Computed values

| Compound | Space group | Case | Functional | Remark | Result |
|---|---|---|---|---|---|
| gas-phase ligand exchange MoH2Cp2 + SiH2Cl2 → MoHCp2Cl + SiH3Cl | - | - | transition-state theory with Eckart tunneling on ωB97M-V//ωB97X-D3(BJ) | not checked against measurements | log10 rate constant (cm3 molecule-1 s-1, 100 °C, high-P limit) -33.0; log10 rate constant (cm3 molecule-1 s-1, 200 °C, high-P limit) -29.1; log10 rate constant (cm3 molecule-1 s-1, 300 °C, high-P limit) -26.5; log10 rate constant (cm3 molecule-1 s-1, 400 °C, high-P limit) -24.7 |
| bare (110) face of tungsten | - | tetrakis(dimethylamido)hafnium adsorbed on a full inhibitor layer of benzotriazole (bound by benzotriazole → C6H5N3*; 2.0 per nm²), 1.48 nm² of surface per supercell | rev-vdW-DF2//r2SCAN+rVV10 | not checked against measurements | adsorption energy of the intact molecule, negative when bound -0.94 eV |
| single Y atom on freestanding 1H-phase TaS$_2$ monolayer with two S vacancies on opposite faces at nearest sites | - | adsorbed state, relaxed | rev-vdW-DF2 | the same calculation in r2SCAN+rVV10 missed its lab check | absolute out-of-plane displacement from the sheet mid-plane 2.52 Å |
| clean Mo(110) vs. a-Si$_3$N$_4$, σ(NH$_2$) = 4.3 nm⁻², σ(NH) = 4.3 nm⁻² | - | initial uptake of MoCl5 after the inhibitor butanal (100 Pa; a layer with a one-molecule gap in each cell wherever it stays), precursor supplied at 10 Pa | transition-state theory on r2SCAN+rVV10 (no better than guessing on published processes) | this method missed its lab check on sticking probabilities; first steps on ideal surfaces, not a film's selectivity; one patch of a glass that a learned potential made; the slab has a lower form; this approach missed its lab check on selectivity; uptake on Mo(110) is rough; uptake on Si3N4 may be too high | log10 of the uptake rate ratio of Mo(110) to Si$_3$N$_4$ at 250 °C 0.0; log10 of the uptake rate ratio of Mo(110) to Si$_3$N$_4$ at 400 °C 0.1 |
| cubic Ag$_2$Na | Fd-3m | r²SCAN geometry | GGA-PBEsol | - | mean Fermi velocity v$_F$ 10.1 ×10⁵ m/s |
| the reaction CH3CCHCCH3* → CH3CCHCCH2* + H* on Al-terminated θ-CuAl2(001) precovered with 10.9 O per nm² | - | 1.46 nm² cell | r2SCAN+rVV10//rev-vdW-DF2 | the same calculation in rev-vdW-DF2 missed its lab check on clean surfaces' barriers; the surface itself rearranges; the layer rearranges into a higher form than its reference, and a lower one may exist; the layer has a lower arrangement that the search missed; the barrier may be too high, as the path starts above the reactants' lowest state; may include a further rebuilding of the surface | E$_a$ of the reverse step, with the products adsorbed apart as the reference 2.99 eV |
| amorphous SiO$_2$ surface bearing 4.1 OH groups per nm² | - | reaction O-H* + MoO2Cl2 → O-MoO2Cl* + HCl at a full inhibitor layer of dichlorodimethylsilane (bound by SiMe2Cl2 + H* → SiC2H6Cl* + HCl; 2.8 per nm²), less one molecule per cell,, 1.45 nm² of surface per supercell | r2SCAN+rVV10 | one patch of a glass that a learned potential made; the slab has a lower form | q$_B$(reacting O, TS) from Bader charge analysis -1.41 e; q$_B$(reacting H, TS) from Bader charge analysis 0.51 e; q$_B$(reacting Mo, TS) from Bader charge analysis 2.55 e; q$_B$(reacting Cl, TS) from Bader charge analysis -0.55 e |
| V_Ga close to the interface of amorphous Al$_2$O$_3$ deposited on amorphous InGa$_3$Zn$_2$O$_8$ | - | z = 2.2 Å into amorphous InGa$_3$Zn$_2$O$_8$, with z = 0 at interface 1 | HISS | one site in one model; shallow levels aren't counted; the defect moves or rebonds away from this site; includes a wider rearrangement of the stack | lowest-formation-energy charge state with the Fermi level at the valence band edge of amorphous InGa$_3$Zn$_2$O$_8$ 2 e; charge state of lowest formation energy at the conduction band minimum of amorphous InGa$_3$Zn$_2$O$_8$ -3 e |